Calculated properties

The (2 1 3) surface plane of PbS2 (lead disulfide) [I4/mcm, tetragonal] was studied in r²SCAN, where its surface formation energy equals 0.34 J/m2. Mo26Sb [Im-3m, cubic] was studied in r²SCAN, where its G equals 122 GPa and its Young's modulus E equals 316 GPa. Within r²SCAN, Fe2Co3Al [P-3m1, trigonal] is found to have an enthalpy of formation of -0.34 eV per atom. The (001) surface of Ta4N5 [I4/m] was studied in r²SCAN, where its surface formation energy equals 1.53 J/m2. The (101) surface of Ti2RuIr2Ge2 [I-42d] was studied in r²SCAN, where its surface formation energy equals 2.24 J/m2. In experiments on TiSi2 (Fddd), the shear modulus is 115 GPa and the Young's modulus is 258.9 GPa (293 K). C54-titanium disilicide was studied in GGA-PBEsol, where its G equals 121 GPa and its Young's modulus E equals 288 GPa. Li3InSiSe5 [Pna21, orthorhombic] was studied in HSE, where its calculated min. direct gap equals 3.08 eV and its calculated E_gap with SO coupling equals 2.99 eV. Ba4Ru6O19 [I23, cubic] was studied in SCAN, where its enthalpy of formation equals -1.81 eV per atom. Within GGA-PBEsol, Zr5Ge3O [P63/mcm] is found to have an incompressibility of 155 GPa. UNbB2 [Cmcm, orthorhombic] was studied in r²SCAN, where its volume per atom equals 14.0 A^3/atom. CrVN2 [P63/mmc, hexagonal] was studied in r²SCAN, where its enthalpy of formation equals -1.04 eV per atom. Within r²SCAN, GdZr6MoO16 [C2, monoclinic] is found to have a volume per atom of 11.5 A^3/atom.